Calculated properties

r2SCAN+rVV10 gives a loss peak (mostly the umbrella of CH3 bonded to O) in the infrared difference spectrum (after less before, reacting groups only, field normal to the surface, 20 cm-1 line width) of the step OMe* → H2C=O* + H* (earlier: OMe is adsorbed alone) on pristine Mo(110) slab (in-plane cell area of 1.1 nm²) (remark: not checked against measurements; the product may have lower forms) a lost infrared intensity, normalised to one cell and quoted for a single line of matching height of 3.9 km/mol.